HSE06 gives Be on Ge's site in Ge4Se3S (space group P-1) (an ordered alloy, on the 2i site with 1 S + 2 Se neighbours at a mean 2.53 Å) a nearest-neighbour Be–S distance, charge state 0 of 2.02 Å and a Δr(Be) from the lattice site, q = 0 of 0.99 Å.